hybrid DFT (HSE06) run on beta-Si3N4 (space group P63/m), interstitial C, charge +1, spin 1/2, about C1 symmetry, nucleus: N with 3 Si at 1.71 to 1.73 Å, 2.77 Å from the atom with the most spin finished: ¹⁴N principal hyperfine coupling constant (smallest in magnitude) = 4.88 MHz, principal component of A(¹⁴N) with the second-largest magnitude = 4.94 MHz, ¹⁴N HFC tensor principal value of greatest magnitude = 8.64 MHz, part of the ¹⁴N hyperfine constant a_iso due to core-electron spin polarization = -0.99 MHz
hybrid DFT (HSE06) run on wurtzite GaN, nearest-neighbor B_Ga–Nᵢ pair, charge +2, spin 1/2, about Cs symmetry, nucleus: N with 1 B at 1.47 Å and 3 Ga at 1.98 to 2.12 Å, 2.41 Å from the atom with the most spin finished: ¹⁴N principal hyperfine coupling constant (smallest in magnitude) = 4.96 MHz, principal component of A(¹⁴N) with the second-largest magnitude = 5.02 MHz, ¹⁴N HFC tensor principal value of greatest magnitude = 9.27 MHz, part of the ¹⁴N hyperfine constant a_iso due to core-electron spin polarization = -1.22 MHz
hybrid DFT (HSE06) run on Si₂N₂O (space group Cmc2₁, No. 36), V_Si center, charge -3, spin 1/2, about C1 symmetry, nucleus: N with 2 Si at 1.63 Å, 3.0 Å from the atom with the most spin finished: ¹⁴N principal hyperfine coupling constant (smallest in magnitude) = 9.15 MHz, principal component of A(¹⁴N) with the second-largest magnitude = 9.19 MHz, ¹⁴N HFC tensor principal value of greatest magnitude = 14.2 MHz, part of the ¹⁴N hyperfine constant a_iso due to core-electron spin polarization = -1.42 MHz
hybrid DFT (HSE06) run on c-BN, Bᵢ center, charge +2, spin 1/2, about C3v symmetry, nucleus: N with 4 B at 1.50 to 1.59 Å, 2.49 Å from the atom with the most spin, mean of 3 alike (remark: this charge is never the stable one) finished: ¹⁴N principal hyperfine coupling constant (smallest in magnitude) = 8.08 MHz, principal component of A(¹⁴N) with the second-largest magnitude = 8.18 MHz, ¹⁴N HFC tensor principal value of greatest magnitude = 12.1 MHz, part of the ¹⁴N hyperfine constant a_iso due to core-electron spin polarization = -0.84 MHz
hybrid DFT (HSE06) run on wurtzite AlN (space group P6₃mc, No. 186), C_N center, charge +1, spin 1, about C1 symmetry, nucleus: N with 4 Al at 1.87 to 1.90 Å, 3.05 Å from the atom with the most spin finished: ¹⁴N principal hyperfine coupling constant (smallest in magnitude) = 0.33 MHz, principal component of A(¹⁴N) with the second-largest magnitude = 0.39 MHz, ¹⁴N HFC tensor principal value of greatest magnitude = 5.52 MHz, part of the ¹⁴N hyperfine constant a_iso due to core-electron spin polarization = -1.59 MHz
hybrid DFT (HSE06) run on 4H-SiC, nearest-neighbor N_C–V_Si pair, 4H polytype, charge -1, spin 1, on the hexagonal site of C and the quasi-cubic site of Si, about Cs symmetry, nucleus: N with 3 Si at 1.76 to 1.77 Å, part of the defect, 3.46 Å from the atom with the most spin finished: ¹⁴N principal hyperfine coupling constant (smallest in magnitude) = -0.92 MHz, principal component of A(¹⁴N) with the second-largest magnitude = -0.93 MHz, ¹⁴N HFC tensor principal value of greatest magnitude = -0.99 MHz, part of the ¹⁴N hyperfine constant a_iso due to core-electron spin polarization = 0.00 MHz
hybrid DFT (HSE06) run on wurtzite ZnO, nearest-neighbor N_O–Hᵢ pair, charge +1, spin 1/2, about Cs symmetry, nucleus: N with 1 H at 1.03 Å and 3 Zn at 1.98 to 2.30 Å, part of the defect and with the most spin finished: ¹⁴N principal hyperfine coupling constant (smallest in magnitude) = -8.81 MHz, principal component of A(¹⁴N) with the second-largest magnitude = -9.98 MHz, ¹⁴N HFC tensor principal value of greatest magnitude = 99.2 MHz, part of the ¹⁴N hyperfine constant a_iso due to core-electron spin polarization = -36.4 MHz